Simulation summary

crystal  case  theory  remark  d(Si–Cl) of the new bond in the product [Å]
α-SiO2 (cristobalite) (101) functionalized with 4.9 NH2 groups per nm²  etch step (*O)3Si(NH2) + HCl(g) → (*O)3SiCl + NH3(g) (HCl replacing NH2), simulation cell of 1.63 nm²  r²SCAN+rVV10  the surface is metastable, as it has a lower form  2.05